[RPBE] elemental iron (Fe) (Im-3m), Bᵢ, FM state, most stable position, B 6-fold coordinated to Fe: lowest of the three local vibrational mode energies of B (host atoms fixed) = 66 meV, ħω_2 of B in the frozen host (ω1 ≤ ω2 ≤ ω3) = 66 meV, vibrational quantum hν of B in a rigid host (stiffest of three modes) = 105 meV